Simulation summary

Within r²SCAN-D4//PBE0-D3(BJ), the gas-phase reaction SnH3(OSiMe3) → SnH3 + OSiMe3 (remark: not checked against measurements) is found to have a BDE at 298 K of 372.3 kJ/mol.
Within ωB97M(2)//PBE0-D3(BJ), the gas-phase reaction V(iPr)Cl3 → VCl3 + iPr is found to have a BDE at 298 K of 183.5 kJ/mol.
Within CCSD(T)//PBE0-D3(BJ), the gas-phase reaction ZnHCl → ZnCl + H is found to have a BDE at 298 K of 342.8 kJ/mol.
the gas-phase reaction PMe2(OtBu) → PMe2 + OtBu was studied in r²SCAN-D4//PBE0-D3(BJ) (remark: not checked against measurements), where its BDE at 298 K equals 328.5 kJ/mol.
the gas-phase reaction LiBr → Li + Br was studied in CCSD(T)//PBE0-D3(BJ) (remark: not checked against measurements), where its BDE at 298 K equals 407.3 kJ/mol.
Within CCSD(T)//PBE0-D3(BJ), the gas-phase reaction TaO(NMe2)3 → TaO(NMe2)2 + NMe2 (remark: not checked against measurements) is found to have a BDE at 298 K of 383.3 kJ/mol.
Within ωB97M-V//PBE0-D3(BJ), the gas-phase reaction WOCl4(AsH3) → WOCl4 + AsH3 (remark: this method missed its lab check) is found to have a BDE at 298 K of 31.1 kJ/mol, a Gibbs free energy change of the reaction at 298 K and 1 bar of -13 kJ/mol, a Gibbs free energy change of the reaction at 500 K and 1 bar of -44 kJ/mol and a Gibbs free energy change of the reaction at 700 K and 1 bar of -75 kJ/mol.
the gas-phase reaction TaHCl4 → TaHCl3 + Cl was studied in CCSD(T)//PBE0-D3(BJ), where its BDE at 298 K equals 381.7 kJ/mol.
Within ωB97M-V//PBE0-D3(BJ), the gas-phase reaction GaCl2(NC4H8) → GaCl2 + NC4H8 (NC4H8: pyrrolidino) (remark: not checked against measurements) is found to have a BDE at 298 K of 298.7 kJ/mol, a Gibbs free energy change of the reaction at 298 K and 1 bar of 245 kJ/mol, a Gibbs free energy change of the reaction at 500 K and 1 bar of 205 kJ/mol and a Gibbs free energy change of the reaction at 700 K and 1 bar of 165 kJ/mol.
Within CCSD(T)//PBE0-D3(BJ), the gas-phase reaction SnF4(thf) → SnF4 + THF (thf: tetrahydrofuran) (remark: not checked against measurements) is found to have a BDE at 298 K of 102.5 kJ/mol.
Within r²SCAN-D4//PBE0-D3(BJ), the gas-phase reaction Pt(CO)3(PF3) → Pt(CO)3 + PF3 (remark: not checked against measurements) is found to have a BDE at 298 K of 84.5 kJ/mol.
the gas-phase reaction TaF2Cl3 → TaF2Cl2 + Cl was studied in ωB97M(2)//PBE0-D3(BJ), where its BDE at 298 K equals 391.2 kJ/mol.
the gas-phase reaction Si(nBu)(OMe)3 → Si(OMe)3 + nBu was studied in ωB97M(2)//PBE0-D3(BJ), where its BDE at 298 K equals 397.3 kJ/mol.
the gas-phase reaction InMe2(hfac) → InMe2 + hfac (hfac: hexafluoroacetylacetonato) was studied in r²SCAN-D4//PBE0-D3(BJ) (remark: not checked against measurements), where its BDE at 298 K equals 423.4 kJ/mol.
Within CCSD(T)//PBE0-D3(BJ), the gas-phase reaction TaMe → Ta + Me (remark: spin-orbit coupling is treated only roughly) is found to have a BDE at 298 K of 206.1 kJ/mol.
the gas-phase reaction InCl3 → InCl2 + Cl was studied in CCSD(T)//PBE0-D3(BJ) (remark: not checked against measurements), where its BDE at 298 K equals 353.5 kJ/mol.
Within ωB97M(2)//PBE0-D3(BJ), the gas-phase reaction HfI(OMe)3 → HfI(OMe)2 + OMe (remark: not checked against measurements) is found to have a BDE at 298 K of 498.4 kJ/mol.
the gas-phase reaction GaMe2(OCH2CF3) → GaMe2 + OCH2CF3 was studied in CCSD(T)//PBE0-D3(BJ) (remark: not checked against measurements), where its BDE at 298 K equals 432.5 kJ/mol.
the gas-phase reaction ZnMe(iPr) → ZnMe + iPr was studied in CCSD(T)//PBE0-D3(BJ) (remark: the same calculation in ωB97M-V missed its lab check), where its BDE at 298 K equals 279.7 kJ/mol.
Within ωB97M-V//PBE0-D3(BJ), the gas-phase reaction AlMe2(NH2) → AlMe(NH2) + Me (remark: not checked against measurements) is found to have a BDE at 298 K of 362.4 kJ/mol, a Gibbs free energy change of the reaction at 298 K and 1 bar of 315 kJ/mol, a Gibbs free energy change of the reaction at 500 K and 1 bar of 281 kJ/mol and a Gibbs free energy change of the reaction at 700 K and 1 bar of 248 kJ/mol.
the gas-phase reaction Rh(Me-amd)(C2H4)2 → Rh(C2H4)2 + Me-amd (Me-amd: N,N'-dimethylacetamidinato) was studied in r²SCAN-D4//PBE0-D3(BJ) (remark: not checked against measurements), where its BDE at 298 K equals 315.3 kJ/mol.
the gas-phase reaction SbCl2(OSiMe3) → SbCl2 + OSiMe3 was studied in ωB97M(2)//PBE0-D3(BJ) (remark: not checked against measurements), where its BDE at 298 K equals 384.8 kJ/mol.
Within ωB97M(2)//PBE0-D3(BJ), the gas-phase reaction MnH(CO)5 → Mn(CO)5 + H (remark: not checked against measurements) is found to have a BDE at 298 K of 290.1 kJ/mol.
the gas-phase reaction Zn(NH2)(NMe2) → Zn(NMe2) + NH2 was studied in ωB97M-V//PBE0-D3(BJ) (remark: not checked against measurements), where its BDE at 298 K equals 357.4 kJ/mol, its Gibbs free energy change of the reaction at 298 K and 1 bar equals 312 kJ/mol, its Gibbs free energy change of the reaction at 500 K and 1 bar equals 279 kJ/mol and its Gibbs free energy change of the reaction at 700 K and 1 bar equals 248 kJ/mol.
the gas-phase reaction Fe(C6H6)(C4H6) → Fe(C4H6) + C6H6 (C4H6: butadiene) was studied in ωB97M-V//PBE0-D3(BJ) (remark: not checked against measurements; unsure, as CCSD(T) disagrees), where its BDE at 298 K equals 167.5 kJ/mol, its Gibbs free energy change of the reaction at 298 K and 1 bar equals 107 kJ/mol, its Gibbs free energy change of the reaction at 500 K and 1 bar equals 65 kJ/mol and its Gibbs free energy change of the reaction at 700 K and 1 bar equals 23 kJ/mol.
the gas-phase reaction Ti(NH2)(NMe2)3 → Ti(NH2)(NMe2)2 + NMe2 was studied in PBE0-D3(BJ) (remark: not checked against measurements), where its BDE at 298 K equals 309.0 kJ/mol and its ΔS_rxn at 298 K and 1 bar equals 191 J/(mol K).
the gas-phase reaction PMe2(NH2) → PMe2 + NH2 was studied in CCSD(T)//PBE0-D3(BJ) (remark: not checked against measurements), where its BDE at 298 K equals 335.1 kJ/mol.
Within ωB97M-V//PBE0-D3(BJ), the gas-phase reaction BF2Cl → BF2 + Cl (remark: not checked against measurements) is found to have a BDE at 298 K of 518.1 kJ/mol, a Gibbs free energy change of the reaction at 298 K and 1 bar of 478 kJ/mol, a Gibbs free energy change of the reaction at 500 K and 1 bar of 450 kJ/mol and a Gibbs free energy change of the reaction at 700 K and 1 bar of 422 kJ/mol.
Within PBE0-D3(BJ), the gas-phase reaction GeCl3(OH) → GeCl3 + OH (remark: not checked against measurements) is found to have a BDE at 298 K of 389.9 kJ/mol and a ΔS_rxn at 298 K and 1 bar of 149 J/(mol K).
the gas-phase reaction GeCl(OiPr)3 → Ge(OiPr)3 + Cl was studied in ωB97M-V//PBE0-D3(BJ), where its BDE at 298 K equals 410.9 kJ/mol, its Gibbs free energy change of the reaction at 298 K and 1 bar equals 366 kJ/mol, its Gibbs free energy change of the reaction at 500 K and 1 bar equals 335 kJ/mol and its Gibbs free energy change of the reaction at 700 K and 1 bar equals 304 kJ/mol.
Within CCSD(T)//PBE0-D3(BJ), the gas-phase reaction GaMe2F → GaMe2 + F (remark: not checked against measurements) is found to have a BDE at 298 K of 568.6 kJ/mol.
the gas-phase reaction GaBr3(NH2Me) → GaBr3 + MeNH2 was studied in ωB97M(2)//PBE0-D3(BJ) (remark: this method missed its lab check), where its BDE at 298 K equals 142.3 kJ/mol.